Simulation summary

compound, space group, theory, remark, formation enthalpy [eV atom⁻¹]
Al2Zr2TeSe, P4mm, DFT-LDA, -, -0.37
Lu4Si3GeO14, R-3m, DFT-LDA, doubtful: it includes the strain energy of another functional's geometry, -3.36
Zr4TiCrN6, C2/m, hybrid DFT (HSE06), -, -1.41
Mg2AuGaSe4, I-42m, DFT (r2SCAN), -, -0.92
Y3Pd2Hg4, C2/m, DFT-LDA, doubtful: it includes the strain energy of another functional's geometry, -0.91
AuCu5Sn6, P-3m1, DFT (PBEsol), -, -0.11
barium dititanate, C2/m, SOGGA, doubtful: it includes the strain energy of another functional's geometry, -3.16
Ga5Al3Sb6As2, Cm, rSCAN, doubtful: it includes the strain energy of another functional's geometry, -0.32
InCuFe2Te4, I-42m, DFT (PBEsol), -, 0.03
Ti9Zn3CN2, P-3m1, MACE-MPA-0 (machine-learned potential), -, -0.75
SrZrSb2, R-3m, BLYP, doubtful: it includes the strain energy of another functional's geometry, -0.89
PtTi, R-3m, DFT (r2SCAN), -, -0.61